Calculated properties

compound & method & remark & result \\
\hline
In$_{x}$Ga$_{1-x}$P (x = 0.5)/AlAs$_{1-x}$P$_{x}$ (x = 0.1875) heterostructure, pseudomorphic on GaAs(001) & HSE06 + SOC & - & ΔE$_{c}$ (AlAs$_{0.8125}$P$_{0.1875}$ relative to In$_{0.5}$Ga$_{0.5}$P) -0.133 eV; ΔE$_{v}$ (In$_{0.5}$Ga$_{0.5}$P relative to AlAs$_{0.8125}$P$_{0.1875}$) 0.153 eV; calculated band gap of In$_{0.5}$Ga$_{0.5}$P 1.940 eV; calculated band gap of AlAs$_{0.8125}$P$_{0.1875}$ 1.959 eV \\
InP/In$_{0.5625}$Al$_{0.0625}$Ga$_{0.375}$As heterostructure, pseudomorphic on InP(110) & HSE06 + SOC & - & ΔE$_{c}$ (In$_{0.5625}$Al$_{0.0625}$Ga$_{0.375}$As relative to InP) -0.257 eV; ΔE$_{v}$ (InP relative to In$_{0.5625}$Al$_{0.0625}$Ga$_{0.375}$As) -0.429 eV; calculated band gap of InP 1.384 eV; calculated band gap of In$_{0.5625}$Al$_{0.0625}$Ga$_{0.375}$As 0.698 eV \\
Sr$_{x}$Pb$_{1-x}$TiO$_{3}$ (x = 0.5)/NaNbO$_{3}$ heterostructure, pseudomorphic on SrTiO$_{3}$(001) & a dielectric-dependent hybrid + SOC & this method failed a lab check: barrier for electrons & ΔE$_{c}$ (NaNbO$_{3}$ relative to Sr$_{0.5}$Pb$_{0.5}$TiO$_{3}$) -0.267 eV \\
AlN/Al0.5625Ga0.4375N on AlN(0001) & HSE06 + SOC & - & ΔE$_{c}$ (Al$_{0.5625}$Ga$_{0.4375}$N relative to AlN) -0.743 eV; calculated band gap of AlN 5.636 eV; calculated band gap of Al$_{0.5625}$Ga$_{0.4375}$N 4.539 eV \\
Ge/Al$_{x}$Ga$_{1-x}$As (x = 0.75) heterostructure, pseudomorphic on GaAs(110) & HSE06 + SOC & this method failed a lab check: barrier for electrons & ΔE$_{c}$ (Al$_{0.75}$Ga$_{0.25}$As relative to Ge) 0.151 eV \\
MgSe/CdS heterostructure, pseudomorphic on CdS(110) & HSE06 + SOC & - & ΔE$_{c}$ (CdS relative to MgSe) -1.218 eV; ΔE$_{v}$ (MgSe relative to CdS) -0.208 eV; calculated band gap of MgSe 3.536 eV; calculated band gap of CdS 2.109 eV \\
β-Al$_{1.5}$In$_{0.25}$Ga$_{0.25}$O$_{3}$/β-AlGaO$_{3}$ heterostructure, pseudomorphic on β-Ga$_{2}$O$_{3}$(001) & a dielectric-dependent hybrid + SOC & - & ΔE$_{c}$ (β-AlGaO$_{3}$ relative to β-Al$_{1.5}$In$_{0.25}$Ga$_{0.25}$O$_{3}$) 0.008 eV; calculated band gap of β-Al$_{1.5}$In$_{0.25}$Ga$_{0.25}$O$_{3}$ 6.210 eV; calculated band gap of β-AlGaO$_{3}$ 6.044 eV \\
MgTe/Cd$_{0.875}$Mg$_{0.125}$Se$_{0.1875}$Te$_{0.8125}$ heterostructure, pseudomorphic on CdSe$_{0.0625}$Te$_{0.9375}$(110) & HSE06 + SOC & - & ΔE$_{c}$ (Cd$_{0.875}$Mg$_{0.125}$Se$_{0.1875}$Te$_{0.8125}$ relative to MgTe) -1.110 eV; ΔE$_{v}$ (MgTe relative to Cd$_{0.875}$Mg$_{0.125}$Se$_{0.1875}$Te$_{0.8125}$) -0.525 eV; calculated band gap of MgTe 2.933 eV; calculated band gap of Cd$_{0.875}$Mg$_{0.125}$Se$_{0.1875}$Te$_{0.8125}$ 1.297 eV \\
Zn$_{0.375}$Mg$_{0.625}$S$_{0.4375}$Te$_{0.5625}$/InAs heterostructure, pseudomorphic on InAs(110) & HSE06 + SOC & this method failed a lab check: barrier for electrons & ΔE$_{c}$ (InAs relative to Zn$_{0.375}$Mg$_{0.625}$S$_{0.4375}$Te$_{0.5625}$) -1.226 eV \\
In0.0625Al0.9375N/Al0.75Ga0.25N on GaN(0001) & HSE06 + SOC & - & ΔE$_{c}$ (Al$_{0.75}$Ga$_{0.25}$N relative to In$_{0.0625}$Al$_{0.9375}$N) -0.053 eV; calculated band gap of In$_{0.0625}$Al$_{0.9375}$N 4.718 eV; calculated band gap of Al$_{0.75}$Ga$_{0.25}$N 4.544 eV \\
GaN/In$_{x}$Ga$_{1-x}$N (x = 0.1875) heterostructure, pseudomorphic on GaN(0001) & HSE06 + SOC & - & ΔE$_{c}$ (In$_{0.1875}$Ga$_{0.8125}$N relative to GaN) -0.535 eV; calculated band gap of GaN 3.223 eV; calculated band gap of In$_{0.1875}$Ga$_{0.8125}$N 2.385 eV \\
Zn0.8125Mg0.1875Te/MgSe0.5Te0.5 on MgSe0.5Te0.5(001) & HSE06 + SOC & - & ΔE$_{c}$ (MgSe$_{0.5}$Te$_{0.5}$ relative to Zn$_{0.8125}$Mg$_{0.1875}$Te) 0.042 eV; ΔE$_{v}$ (Zn$_{0.8125}$Mg$_{0.1875}$Te relative to MgSe$_{0.5}$Te$_{0.5}$) 0.866 eV; calculated band gap of Zn$_{0.8125}$Mg$_{0.1875}$Te 2.028 eV; calculated band gap of MgSe$_{0.5}$Te$_{0.5}$ 2.937 eV \\